Au2In2SnBi in R3m, neutral Sn-on-Bi antisite, 24-atom cell, from the pure elements by PET-OMAD-S (machine-learned potential) => formation energy -0.24 eV